Calculated properties

RPBE//rev-vdW-DF2 predicts that the reaction Ir(acac)2* + H* → Ir(acac)* + Hacac* on Al/Ir-terminated IrAl(110) (Hacac: acetylacetone (enol), acac: acetylacetonate) (remark: this method puts whole depositions too far uphill) has a reaction energy (each species adsorbed separately) of 0.08 eV.

r²SCAN+rVV10//rev-vdW-DF2 predicts that CO2(ads) → CO(ads) + O(ads) on Al-terminated Al3Ti(110) (remark: not checked against measurements) has a reaction energy (each species adsorbed separately) of -1.58 eV.

r²SCAN+rVV10//rev-vdW-DF2 gives the reaction SiCH3* + H* → CH4* + Si* on Si-terminated C49-TiSi2(021) (axes a < c < b) (remark: not checked against measurements) a reaction energy (each species adsorbed separately) of 0.70 eV.

r²SCAN+rVV10//rev-vdW-DF2 gives the surface reaction AlH(CH3)2(ads) + RuCl2(CO)3(ads) → AlH(CH3)2Cl(ads) + RuCl(CO)3(ads) on Al-terminated RuAl(100) (remark: this method puts whole depositions too far uphill) a reaction energy (each species adsorbed separately) of -0.77 eV.

r²SCAN+rVV10//rev-vdW-DF2 gives the reaction Ti(CH3CH(CH3)O)3N* → Ti(CH3CH(CH3)O)3* + N* on N/Ti-terminated TiN(100) (remark: this method puts whole depositions too far uphill) a reaction energy (each species adsorbed separately) of 2.79 eV.

rev-vdW-DF2//r²SCAN+rVV10 predicts that the etch step *NbBr3 + *Br → NbBr4(g) (the Nb is an adatom, and takes Br from the terrace) on Nb(110) with 3.3 Br/nm² on the terrace (in-plane supercell area: 1.23 nm2) (remark: not checked against measurements; other bonds change too) has a reaction energy (to the adsorbed products, before desorption) of 0.32 eV.

optB88-vdW//r²SCAN+rVV10 gives the reaction O-H* + Hf(NEtMe)4 → O-Hf(NEtMe)3* + HNEtMe (Hf(NEtMe)4 = tetrakis(ethylmethylamido)hafnium) at a full inhibitor layer of bis(dimethylamino)dimethylsilane (bound by SiMe2(NMe2)2 + H* → SiC4H12N* + C2H7N; 2.1 per nm²) on amorphous SiO2 with 4.1 OH per nm² (1.45 nm² cell) (remark: not checked against measurements; one patch of a glass that a learned potential made; the slab has a lower form) a reaction energy (from the separated reactants to the adsorbed products) of -1.19 eV and a reaction energy (from the separated reactants to the separated products) of -1.03 eV.

RPBE//r²SCAN+rVV10 predicts that the etch step *MoCl + *Cl → MoCl2(g) (the Mo is an adatom, and takes Cl from the terrace) on Mo(110) with 3.6 Cl/nm² on the terrace (in-plane supercell area: 1.12 nm2) (remark: not checked against measurements; the open-shell product is less sure) has a reaction energy (to the separated products) of 4.22 eV, a desorption energy of the gaseous product of 4.22 eV and a desorption energy of the gaseous product (from its lowest adsorbed form found) of 4.54 eV.

optB88-vdW//rev-vdW-DF2 predicts that the reaction CHCHCHCCHCO* → CCHCHCCHCO* + H* on Ir(111) (remark: not checked against measurements) has a reaction energy (each species adsorbed separately) of 0.05 eV.

r²SCAN+rVV10 gives the reaction RuO4 → RuO3* + O* at a full inhibitor layer of trichloro(propyl)silane (bound by Si(nPr)Cl3 → SiC3H7Cl* + 2 Cl*; 1.3 per nm²), less one molecule per cell, on clean Ru(0001) (1.57 nm² periodic slab model) (remark: not checked against measurements) a reaction energy (from the separated reactants to the adsorbed products) of -5.53 eV.

rev-vdW-DF2//r²SCAN+rVV10 gives the reaction [C4H9S]* + MoCl5 → Cl* + [C4H9S]MoCl4 at a full inhibitor layer of butanethiol (bound by BuSH + OH* → C4H9S* + H2O; 4.1 per nm²), less one molecule per cell, on amorphous MoO3 with 4.1 OH per nm² (a model of molybdenum's native oxide) (1.46 nm² cell) (remark: not checked against measurements; a structure isn't fully relaxed; one patch of a glass that a learned potential made; other bonds change too) a reaction energy (from the separated reactants to the adsorbed products) of -0.34 eV.

optB88-vdW//rev-vdW-DF2 gives B–N bond cleavage in adsorbed BN, leaving B* and N*, on Al3Ta(110) with Al termination (remark: not checked against measurements) a reaction energy (each species adsorbed separately) of 1.43 eV.

optB88-vdW//r²SCAN+rVV10 predicts that the reaction Ru(EtCp)(NC4H4) → Ru(EtCp)* + NC4H4* (Ru(EtCp)(NC4H4) = (ethylcyclopentadienyl)(pyrrolyl)ruthenium) on bare Co(0001) (0.84 nm² cell) (remark: not checked against measurements) has a reaction energy (from the separated reactants to the adsorbed products) of -2.09 eV.

HSE06-D3(BJ)//r²SCAN+rVV10 predicts that the reaction Br* + H* → HBr(g) (recombinative desorption) at two bonded surface atoms (Ge-Br and Ge-H) on H-covered Ge(110) surface, apart from the reacting sites (1.36 nm² simulation cell) (remark: not checked against measurements) has a reaction energy (to the separated products) of 2.35 eV, a reaction energy (to the adsorbed products, before desorption) of 1.96 eV and a desorption energy of the gaseous product of 0.39 eV.

rev-vdW-DF2 gives the reaction CH3NC* → CH2NC* + H* on Ni-terminated δ-Ni2Si(100) (axes b < a < c) (remark: not checked against measurements) a reaction energy (each species adsorbed separately) of 0.57 eV.

HSE06-D3(BJ)//r²SCAN+rVV10 with a CCSD(T) cluster correction gives the reaction SiH2CH3* + H* → SiH2* + CH4(g) (elimination from an adsorbed fragment; the group's CH3 leaves with the other site's H) at two bonded surface atoms (Si-SiH2CH3 and Si-H) on otherwise hydrogen-covered (110) surface of silicon (computational cell spanning 1.25 nm^2) (remark: not checked against measurements; the path's product lies well above the lowest) a reaction energy (to the adsorbed products, before desorption) of 2.53 eV.

r²SCAN+rVV10//rev-vdW-DF2 predicts that the reaction SiCl3OCH3* → CH3O* + SiCl3* on Si-terminated NbSi2(10-12) (remark: not checked against measurements) has a reaction energy (each species adsorbed separately) of -0.80 eV.

optB88-vdW//rev-vdW-DF2 gives the reaction CH3* → CH2* + H* on Si-terminated NiSi2(111) (remark: not checked against measurements) a reaction energy (each species adsorbed separately) of 1.02 eV.

optB88-vdW//rev-vdW-DF2 gives the reaction MoO2Br2* + SiH3* → MoO2Br* + SiH3Br* on Si-terminated hexagonal MoSi2(10-11) (remark: this method puts whole depositions too far uphill) a reaction energy (each species adsorbed separately) of 0.43 eV.

rev-vdW-DF2 predicts that acac(ads) + HCOOH(ads) → Hacac(ads) + HCOO(ads) on Cu(111) (Hacac: acetylacetone (enol), acac: acetylacetonate) (remark: not checked against measurements) has a reaction energy (each species adsorbed separately) of -0.46 eV.

HSE06-D3(BJ)//r²SCAN+rVV10 gives the reaction [C5H8O2]H* + RuO4 → [C5H8O2]ORuO2(OH)* at a full inhibitor layer of pivalic acid (bound by tBuCOOH + NH2* → C5H9O2* + NH3; 3.4 per nm²) on amorphous Si3N4 with 4.3 NH2 and 4.3 NH per nm² (1.16 nm² cell) (remark: not checked against measurements; its edge-sharing tetrahedra may be unusually reactive; one patch of a glass that a learned potential made; the slab has a lower form) a reaction energy (from the separated reactants to the adsorbed products) of -1.76 eV.

r²SCAN+rVV10//rev-vdW-DF2 gives the reaction Al(CH3CH(CH3)O)(N(CH3)2)* → Al(CH3CH(CH3)O)* + N(CH3)2* on Al-terminated γ-TiAl(110) (remark: this method puts whole depositions too far uphill; the slab's lower magnetic state isn't used) a reaction energy (each species adsorbed separately) of 0.64 eV.

optB88-vdW//rev-vdW-DF2 gives Mo(HBr)(NH)* → Mo(NH)* + HBr* on the Mo/N-terminated β-Mo2N(001) surface (remark: this method puts whole depositions too far uphill; the program warned about an electronic state) a reaction energy (each species adsorbed separately) of 0.19 eV.

optB88-vdW//rev-vdW-DF2 predicts that AlCl* + H* → Al* + HCl* on Al/Rh-terminated RhAl(110) (remark: this method puts whole depositions too far uphill) has a reaction energy (each species adsorbed separately) of 2.27 eV.

optB88-vdW//r²SCAN+rVV10 predicts that the reaction [C4H9S]* + Ru(tmm)(CO)3 → [C4H9S]Ru(tmm)(CO)2* + CO (Ru(tmm)(CO)3 = tricarbonyl(trimethylenemethane)ruthenium) at a full inhibitor layer of butanethiol (bound by BuSH + OH* → C4H9S* + H2O; 5.2 per nm²), less one molecule per cell, on amorphous InGaZnO4 with 6.9 OH per nm² (1.16 nm² cell) (remark: not checked against measurements; one patch of a glass that a learned potential made; the slab has a lower form) has a reaction energy (from the separated reactants to the adsorbed products) of 1.21 eV.

rev-vdW-DF2 gives CH3CH2CH2CH(ads) → CH3CH2CH2C(ads) + H(ads) on the Ni(111) surface (remark: not checked against measurements) a reaction energy (each species adsorbed separately) of -0.63 eV.

r²SCAN+rVV10//rev-vdW-DF2 gives the reaction N2H4* → 2 NH2* on Rh(111) precovered with 2.0 CH2CHCH2 per nm² (1.01 nm² cell) (remark: not checked against measurements; the slab's lower magnetic state isn't used) a reaction energy (each species adsorbed separately) of -1.66 eV.

RPBE//rev-vdW-DF2 predicts that scission of chemisorbed SiCl2N(CH3)2 into adsorbed N(CH3)2 and adsorbed SiCl2 on CsCl-type RuSi(110) with Ru/Si termination (remark: not checked against measurements) has a reaction energy (each species adsorbed separately) of 0.61 eV.

optB88-vdW//rev-vdW-DF2 gives the reaction SiCl2F* → SiClF* + Cl* on Ni/Si-terminated NiSi(111) (remark: not checked against measurements) a reaction energy (each species adsorbed separately) of -0.50 eV.

PBE0-D3(BJ) on r²SCAN+rVV10 geometries predicts that the reaction Si-H + NH3 → Si-NH2 + H2 of one molecule with one Si-H bond in hydrogenated a-SiCN containing 21 atom % H (Si46N32C26H28 supercell) (at one 1.49 Å bond picked for a low product, with the attacked Si bonded to 1 H, 2 N and 1 C, and the leaving H to 1 Si) (remark: the same calculation in r2SCAN+rVV10 missed its lab check on reaction energies; the glass is a bond-switching model; this glass's gap and easiest reactions may be those of defects) has a reaction energy (from the free gas and the empty glass, with the by-product removed to the gas, negative if favourable) of -0.73 eV.

r²SCAN+rVV10//rev-vdW-DF2 gives the reaction Sc(N(CH3)2)3* → Sc(CH3NCH2)(N(CH3)2)2* + H* on Al/Sc-terminated Al3Sc(111) (remark: this method puts whole depositions too far uphill) a reaction energy (each species adsorbed separately) of -0.12 eV.

rev-vdW-DF2 predicts that the reaction Al(CH3)2* + CoCl2* → Al(CH3)2Cl* + CoCl* on the Al/Co-terminated CoAl(110) surface (remark: this method puts whole depositions too far uphill; the program warned about an electronic state) has a reaction energy (each species adsorbed separately) of -0.34 eV.